We ran r2SCAN+rVV10 on the reaction Zn-O + H2O → Zn-OH + H-O of one molecule with one Zn-O bond in a-InGaZnO4 (at one representative 1.89 Å Zn–O bond, attacked Zn coordinated by 4 O, leaving O by 2 Ga and 1 Zn at 114° and 128° to that bond) (remark: a learned potential made the glass; other bonds change too; the attacked bond doesn't fully break) and found that its zero-point correction to the transition-state energy (relative to the free gas and the empty glass) is 0.08 eV and its zero-point correction to the reaction energy (from the free gas and the empty glass) is 0.09 eV. We ran LC-ωPBE-D3(BJ)/SMD//B3LYP-D4 with no outer waters and a literature proton hydration energy on the reaction [In(C3H2O4)(H2O)4]⁺(aq) ⇌ [In(C3H2O4)(OH)(H2O)3](aq) + H⁺(aq) (ligand, in any protonation state: malonate) (remark: the same calculation in ωB97M-V/SMD missed its lab check; the method's mean absolute error on like measurements is 4.1 log units) and found that its pKa at 25 °C is 2.7. When HBr on an otherwise clean W(110) surface (undissociated, 0.88 molecules/nm²) is calculated with rev-vdW-DF2 (remark: at best metastable, as a reacted form is lower in r2SCAN+rVV10), the shortest bond from adsorbate Br to surface W is 2.76 Å. When the reaction Ni(PF3)(g) → Ni(g) + PF3(g) is calculated with B2GP-PLYP-D3(BJ)//ωB97X-D3(BJ) (remark: not checked against measurements; the double hybrid and the other functionals disagree), the bond dissociation energy at 0 K is 2.44 eV. When a stack of amorphous Al2O3 on ZnO(11-20) (int. 2) is calculated with TASK (remark: one small model of the interface; the same calculation in HSE06 missed its lab check), the valence band offset (VBM of ZnO less that of amorphous Al2O3) is 0.80 eV and the conduction band offset (CBM of amorphous Al2O3 less that of ZnO) is 3.11 eV. When the band of the Si-H stretch of SiH3 bonded to Si (one mode per cell) at the reacting site after the step SiH4(g) → SiH3* + H* (at the two atoms of one dimer (bare Si and bare Si)) on clean Si0.25Ge0.75(001)-2×1 (slab model with a cell area of 2.5 nm²) is calculated with r2SCAN+rVV10 (remark: not checked against measurements; this method's intensities are noisy on Si and Ge, and weak ones by twofold or more; the product may have lower forms), the infrared intensity (per cell, field normal to the surface) is 20 km/mol. When RuH* + * → Ru* + H* on Al-terminated RuAl(100), with * a surface site is calculated with rev-vdW-DF2, the Ru-H distance in the transition state (breaking bond) is 2.16 Å, the magnitude of the transition state's imaginary frequency (rigid slab) is 598 cm-1, the net Bader charge on the adsorbate in the transition state is -2.22 e and the zero-point correction to the forward barrier is -0.04 eV. When the I2 stacking fault on (0001) in ZnS (P63mc) is calculated with r²SCAN, the expansion normal to the fault is -0.018 Å and the step in an electron's potential energy across the fault (going towards the cation face) is -0.022 eV. When gaseous Mn(OH)(CO)3 (name: tricarbonyl(hydroxo)manganese) is calculated with binary-encounter-Bethe (BEB) theory on Hartree-Fock orbitals with an ωB97M-V threshold (remark: not checked against measurements; its ionization threshold is unsure; Hartree-Fock's electronic state may differ from DFT's), the total electron-impact ionization cross section at 10 eV is 0.101 Å², the total electron-impact ionization cross section at 12 eV is 0.294 Å², the total electron-impact ionization cross section at 15 eV is 0.861 Å², the total electron-impact ionization cross section at 20 eV is 2.38 Å², the total electron-impact ionization cross section at 30 eV is 6.12 Å² and the total electron-impact ionization cross section at 50 eV is 10.1 Å². When nitrogen at the oxygen position (NO) in m-hafnium oxide (O site with 3 Hf ligands, mean bond length 2.08 Å, net spin moment 1 μB when the charge is 0 and 0 μB when it is -1, metastable geometry at charge -1) is calculated with HSE06 + one-dimensional multiphonon theory (remark: one charge is never the lowest (negative U); the host also self-traps holes; from an extrapolated curve; other routes probably dominate; near or past the s-wave limit, so it only shows fast capture; such values missed their lab check badly, and real capture can be far faster), the direct multiphonon capture cross-section at 300 K (hole capture at charge -1) is 1.5e-15 cm², the direct multiphonon capture cross-section at 150 K (hole capture at charge -1) is 8.2e-16 cm², the direct multiphonon capture cross-section at 450 K (hole capture at charge -1) is 3e-15 cm², the direct multiphonon capture coefficient at 300 K (hole capture at charge -1) is 9.7e-09 cm³/s and the activation energy of the capture cross-section near 300 K (hole capture at charge -1) is 0.04 eV. We ran r²SCAN on a threefold-coordinated Si with two O and one Si neighbours and an unpaired dangling bond, near the SiO2/Si(001) interface (model 2) (0.9 Å into the amorphous SiO2 from interface 1, total charge 0, reaction: Si-H + H2O → Si-OH + H2) (remark: one path at one site in one model; not checked against measurements) and found that its forward barrier is 1.47 eV. We ran r2SCAN molecular dynamics on the recoil ejection of F from the surface of F-modified Si(100) (8.5 F atoms/nm² added to the clean p(2×2) buckled-dimer surface) (outermost F atom with 1 F-Si bond to the surface, 6.833 eV recoil along the outward surface normal, 1.18 nm² cell, 0 K, single trajectory) and found that its gain in potential energy (at 6.78 fs) is 1.71 eV, its gain in potential energy (at 15.08 fs) is 3.47 eV, its gain in potential energy (at 25.89 fs) is 4.72 eV, its gain in potential energy (at 37.49 fs) is 5.45 eV, its gain in potential energy (at 54.84 fs) is 5.85 eV and its gain in potential energy (at 74.4 fs) is 5.93 eV.